Simulation summary

W5SiB2 in I4/mcm, no. 140 by r²SCAN → rms group velocity of electrons at the Fermi energy 4.98 10⁵ m/s
intermetallic Lu2Ni2Al in Immm, no. 71 by r²SCAN → rms group velocity of electrons at the Fermi energy 4.89 10⁵ m/s
TaTeSe in C2/m, no. 12 by r²SCAN → rms group velocity of electrons at the Fermi energy 3.50 10⁵ m/s, r2SCAN mean in-plane plasma frequency ωp,∥ 2.96 eV
cesium yttrium zinc telluride (CsY3Zn4Te2) in P-6m2, no. 187 by r²SCAN → rms group velocity of electrons at the Fermi energy 3.58 10⁵ m/s, intermediate-to-minimum plasma frequency ratio 4.7
MAX-phase GaMo2C by r²SCAN → rms group velocity of electrons at the Fermi energy 5.06 10⁵ m/s
lanthanum thorium palladium phosphide (LaThPd2P2) in P-3m1, no. 164 by r²SCAN → rms group velocity of electrons at the Fermi energy 2.85 10⁵ m/s
SnSiP in P-3m1, no. 164 by r²SCAN → rms group velocity of electrons at the Fermi energy 7.45 10⁵ m/s, r2SCAN plasma frequency spread Δωp (max − min) 4.43 eV
vanadium chromium carbide (VCr2C2) in Cmcm, no. 63 by r²SCAN → rms group velocity of electrons at the Fermi energy 2.13 10⁵ m/s